Computed values

crystal & case & theory & remark & result \\
\hline
K-doped m-ZrO2 (P21/c), 6.25 cat% K, with 4.69% compensating O vacancies & relaxed lattice parameters and positions (zero stress), one Zr30K2O61 SQS, no configurational averaging & HSE06 hybrid DFT & not checked against measurements & calculated E_gap (counting any defect levels) 5.00 eV \\
a free-standing (001) film of 3 cation layers cut from polar orthorhombic (Pca21) Hf0.5Zr0.5O2 & polar axis c, Hf and Zr in alternate planes, bare & one-shot HSE06 on r2SCAN+rVV10 orbitals and geometries & not checked against measurements; includes the effect of the field from its faces' net charge; it may have no barrier to the lower form; only metastable & surface excess energy per unit area relative to the parent crystal, averaged over both sides 2.159 J/m²; relative energy with the bulk monoclinic (P21/c) phase set to zero 1254.4 meV per cation \\
gas-phase dissociative electron attachment e⁻ + BH2(NMe2) → BH(NMe2) + H⁻ & - & r2SCAN-D4//ωB97X-D3(BJ) & not checked against measurements & thermodynamic threshold (T = 0 K) 3.62 eV \\
an extra Mo atom in amorphous SiO2 & charge 0, mean over cells' lowest sites & r2SCAN meta-GGA & not checked against measurements; a learned potential made the glass & dissolution energy relative to bulk Mo 4.57 eV; solution energy relative to a free Mo atom -1.05 eV \\
otherwise H-passivated 4H-SiC(0001) surface with bilayer-high steps & reaction Cl* + H* → HCl(g) (recombinative desorption) at an atom of a step's edge and a top atom bonded to it (C-Cl and Si-H), 2.62 nm² simulation cell & r2SCAN+rVV10 & this method missed its lab check on barriers; a higher saddle may lie on the way; a lower path may exist; other bonds change too; the saddle covers only part of the step; the surface rearranged as it relaxed & reaction barrier 2.51 eV; overall energy barrier including desorption (largest rise from any state to a later one) 4.07 eV \\
amorphous SiO2 with 4.1 OH/nm² & reaction CCTBA → Co2(CO)5(C6H10)* + CO (CCTBA = dicobalt hexacarbonyl tert-butylacetylene), in-plane cell area 1.45 nm², pressure of the gas 10 Pa & transition-state theory on ωB97M-V//r2SCAN+rVV10 & not checked against measurements; its electronic state is in doubt; one patch of a glass that a learned potential made; the slab has a lower form & E_a for desorption of the gaseous product (Arrhenius, 250 °C) 0.18 eV; 250 °C desorption rate constant of the gaseous product, as log10(k/s⁻¹) 12.3 \\
gas-phase dissociation BCl(OtBu) → B(OtBu) + Cl & - & PBE0-D3(BJ)//ωB97X-D3(BJ) & not checked against measurements & bond strength (BDE, 0 K) 3.38 eV \\
single SnTe sheet adopting the SnS crystal structure & +4% strain in the AC direction, ZZ lattice constant fixed, relaxed from a polar geometry & DFT-LDA & not checked against measurements & lattice constant along the armchair direction 4.613 Å; lattice constant along the zigzag (ZZ) axis 4.436 Å; vertical distance between the topmost and bottommost atoms 3.05 Å; armchair-axis polar displacement δ of the metal atoms 0.194 Å; 2D in-plane polarization P_in 205 pC/m; mean effective charge of a metal cation over its polar off-centre shift 6.7 e \\